Calculated properties

the gas-phase reaction GeH3(NEtMe) → GeH4 + MeN=CHMe was studied in transition-state theory on r²SCAN-D4//PBE0-D3(BJ) (remark: not checked against measurements), where its log10 of the high-pressure rate constant in s⁻¹ (200 °C) equals -18.5, its log10 of the high-pressure rate constant in s⁻¹ (300 °C) equals -12.8 and its log10 of the high-pressure rate constant in s⁻¹ (400 °C) equals -8.9. Within transition-state theory on ωB97M(2)//PBE0-D3(BJ), the gas-phase reaction SeHF → Se + HF (remark: not checked against measurements; the products need a change of spin) is found to have a log10 of the high-pressure rate constant in s⁻¹ (200 °C) of -9.6, a log10 of the high-pressure rate constant in s⁻¹ (300 °C) of -5.5 and a log10 of the high-pressure rate constant in s⁻¹ (400 °C) of -2.7. the gas-phase reaction SbH2(NEt2) → SbH2(NHEt) + C2H4 was studied in transition-state theory on ωB97M(2)//PBE0-D3(BJ) (remark: not checked against measurements), where its log10 of the high-pressure rate constant in s⁻¹ (200 °C) equals -15.8, its log10 of the high-pressure rate constant in s⁻¹ (300 °C) equals -10.7 and its log10 of the high-pressure rate constant in s⁻¹ (400 °C) equals -7.1. the gas-phase reaction SiH4 → SiH2 + H2 was studied in transition-state theory on r²SCAN-D4//PBE0-D3(BJ) (remark: not checked against measurements; the saddle lies below the separated products), where its log10 of the high-pressure rate constant in s⁻¹ (200 °C) equals -10.7, its log10 of the high-pressure rate constant in s⁻¹ (300 °C) equals -5.7 and its log10 of the high-pressure rate constant in s⁻¹ (400 °C) equals -2.7. Within transition-state theory on r²SCAN-D4//PBE0-D3(BJ), the gas-phase reaction ReO3(OiPr) → ReO3H + Me2CO (remark: not checked against measurements) is found to have a log10 of the high-pressure rate constant in s⁻¹ (200 °C) of -9.6, a log10 of the high-pressure rate constant in s⁻¹ (300 °C) of -5.7 and a log10 of the high-pressure rate constant in s⁻¹ (400 °C) of -2.9. the gas-phase reaction SiMe3(NEt2) → SiHMe3 + EtN=CHMe was studied in transition-state theory on PBE0-D3(BJ) (remark: not checked against measurements), where its log10 of the high-pressure rate constant in s⁻¹ (200 °C) equals -23.7, its log10 of the high-pressure rate constant in s⁻¹ (300 °C) equals -17.3 and its log10 of the high-pressure rate constant in s⁻¹ (400 °C) equals -12.8. the gas-phase reaction InH2(SiMe3) → InH + SiHMe3 was studied in transition-state theory on ωB97M-V//PBE0-D3(BJ) (remark: not checked against measurements), where its log10 of the high-pressure rate constant in s⁻¹ (200 °C) equals -2.3, its log10 of the high-pressure rate constant in s⁻¹ (300 °C) equals 0.2 and its log10 of the high-pressure rate constant in s⁻¹ (400 °C) equals 2.0. Within transition-state theory on r²SCAN-D4//PBE0-D3(BJ), the gas-phase reaction AlMe2(OiPr) → AlMe2(OH) + propene (remark: not checked against measurements) is found to have a log10 of the high-pressure rate constant in s⁻¹ (200 °C) of -13.5, a log10 of the high-pressure rate constant in s⁻¹ (300 °C) of -8.8 and a log10 of the high-pressure rate constant in s⁻¹ (400 °C) of -5.4. the gas-phase reaction Be(OtBu)2 → Be(OH)(OtBu) + Me2C=CH2 was studied in transition-state theory on PBE0-D3(BJ) (remark: not checked against measurements), where its log10 of the high-pressure rate constant in s⁻¹ (200 °C) equals -14.0, its log10 of the high-pressure rate constant in s⁻¹ (300 °C) equals -9.1 and its log10 of the high-pressure rate constant in s⁻¹ (400 °C) equals -5.6. the gas-phase reaction TaCl4(NHiPr) → TaHCl4 + HN=CMe2 was studied in transition-state theory on ωB97M(2)//PBE0-D3(BJ) (remark: not checked against measurements; the saddle lies below the separated products), where its log10 of the high-pressure rate constant in s⁻¹ (200 °C) equals -4.5, its log10 of the high-pressure rate constant in s⁻¹ (300 °C) equals -1.4 and its log10 of the high-pressure rate constant in s⁻¹ (400 °C) equals 0.8. the gas-phase reaction B(nPr)3 → BH(nPr)2 + propene was studied in transition-state theory on ωB97M-V (remark: not checked against measurements; the saddle lies below the separated products), where its log10 of the high-pressure rate constant in s⁻¹ (200 °C) equals -1.0, its log10 of the high-pressure rate constant in s⁻¹ (300 °C) equals 1.4 and its log10 of the high-pressure rate constant in s⁻¹ (400 °C) equals 3.1. the gas-phase reaction HfEt4 → HfHEt3 + C2H4 was studied in transition-state theory on CCSD(T)//PBE0-D3(BJ) (remark: not checked against measurements; the saddle lies below the separated products), where its log10 of the high-pressure rate constant in s⁻¹ (200 °C) equals -0.6, its log10 of the high-pressure rate constant in s⁻¹ (300 °C) equals 1.7 and its log10 of the high-pressure rate constant in s⁻¹ (400 °C) equals 3.3. Within transition-state theory on ωB97M-V//PBE0-D3(BJ), the gas-phase reaction SiH2Me2 → SiMe2 + H2 (remark: not checked against measurements) is found to have a log10 of the high-pressure rate constant in s⁻¹ (200 °C) of -16.9, a log10 of the high-pressure rate constant in s⁻¹ (300 °C) of -11.6 and a log10 of the high-pressure rate constant in s⁻¹ (400 °C) of -7.8. Within transition-state theory on ωB97M(2)//PBE0-D3(BJ), the gas-phase reaction GeCl3(OiPr) → GeCl3(OH) + propene (remark: not checked against measurements) is found to have a log10 of the high-pressure rate constant in s⁻¹ (200 °C) of -11.4, a log10 of the high-pressure rate constant in s⁻¹ (300 °C) of -7.0 and a log10 of the high-pressure rate constant in s⁻¹ (400 °C) of -3.9. Within transition-state theory on ωB97M-V//PBE0-D3(BJ), the gas-phase reaction Zr(NMe2)3(NEtMe) → ZrH(NMe2)3 + MeN=CHMe (remark: not checked against measurements; the saddle lies below the separated products) is found to have a log10 of the high-pressure rate constant in s⁻¹ (200 °C) of -4.7, a log10 of the high-pressure rate constant in s⁻¹ (300 °C) of -1.6 and a log10 of the high-pressure rate constant in s⁻¹ (400 °C) of 0.6. Within transition-state theory on ωB97M(2)//PBE0-D3(BJ), the gas-phase reaction GaMe2(OtBu) → GaMe2(OH) + Me2C=CH2 (remark: not checked against measurements) is found to have a log10 of the high-pressure rate constant in s⁻¹ (200 °C) of -14.1, a log10 of the high-pressure rate constant in s⁻¹ (300 °C) of -9.2 and a log10 of the high-pressure rate constant in s⁻¹ (400 °C) of -5.8. Within transition-state theory on PBE0-D3(BJ), the gas-phase reaction InH2(iBu) → InH + isobutane (remark: not checked against measurements) is found to have a log10 of the high-pressure rate constant in s⁻¹ (200 °C) of -9.5, a log10 of the high-pressure rate constant in s⁻¹ (300 °C) of -5.5 and a log10 of the high-pressure rate constant in s⁻¹ (400 °C) of -2.6. Within transition-state theory on ωB97M-V//PBE0-D3(BJ), the gas-phase reaction GeMe3Et → GeHMe3 + C2H4 (remark: not checked against measurements) is found to have a log10 of the high-pressure rate constant in s⁻¹ (200 °C) of -31.0, a log10 of the high-pressure rate constant in s⁻¹ (300 °C) of -23.3 and a log10 of the high-pressure rate constant in s⁻¹ (400 °C) of -17.8. the gas-phase reaction TaCl4(OMe) → TaHCl4 + HCHO was studied in transition-state theory on ωB97M(2)//PBE0-D3(BJ) (remark: not checked against measurements; the saddle lies below the separated products), where its log10 of the high-pressure rate constant in s⁻¹ (200 °C) equals -11.1, its log10 of the high-pressure rate constant in s⁻¹ (300 °C) equals -6.8 and its log10 of the high-pressure rate constant in s⁻¹ (400 °C) equals -3.8. Within transition-state theory on ωB97M(2)//ωB97M-V, the gas-phase reaction Ta(OtBu)5 → Ta(OH)(OtBu)4 + Me2C=CH2 (remark: not checked against measurements) is found to have a log10 of the high-pressure rate constant in s⁻¹ (200 °C) of -9.1, a log10 of the high-pressure rate constant in s⁻¹ (300 °C) of -5.2 and a log10 of the high-pressure rate constant in s⁻¹ (400 °C) of -2.4. Within transition-state theory on ωB97M-V//PBE0-D3(BJ), the gas-phase reaction GaH2(NHMe) → GaH + MeNH2 (remark: not checked against measurements) is found to have a log10 of the high-pressure rate constant in s⁻¹ (200 °C) of -15.7, a log10 of the high-pressure rate constant in s⁻¹ (300 °C) of -10.6 and a log10 of the high-pressure rate constant in s⁻¹ (400 °C) of -7.0. the gas-phase reaction Hf(NMe2)3(OEt) → Hf(NMe2)3(OH) + C2H4 was studied in transition-state theory on r²SCAN-D4//PBE0-D3(BJ) (remark: not checked against measurements), where its log10 of the high-pressure rate constant in s⁻¹ (200 °C) equals -16.0, its log10 of the high-pressure rate constant in s⁻¹ (300 °C) equals -10.9 and its log10 of the high-pressure rate constant in s⁻¹ (400 °C) equals -7.2. the gas-phase reaction Zr(MeCp)(OtBu)3 → Zr(MeCp)(OH)(OtBu)2 + Me2C=CH2 was studied in transition-state theory on r²SCAN-D4//PBE0-D3(BJ) (remark: not checked against measurements), where its log10 of the high-pressure rate constant in s⁻¹ (200 °C) equals -11.8, its log10 of the high-pressure rate constant in s⁻¹ (300 °C) equals -7.4 and its log10 of the high-pressure rate constant in s⁻¹ (400 °C) equals -4.4. Within transition-state theory on ωB97M-V, the gas-phase reaction Zr(MeCp)(OiPr)3 → Zr(MeCp)H(OiPr)2 + Me2CO (remark: not checked against measurements; the saddle lies below the separated products) is found to have a log10 of the high-pressure rate constant in s⁻¹ (200 °C) of -8.6, a log10 of the high-pressure rate constant in s⁻¹ (300 °C) of -4.9 and a log10 of the high-pressure rate constant in s⁻¹ (400 °C) of -2.4.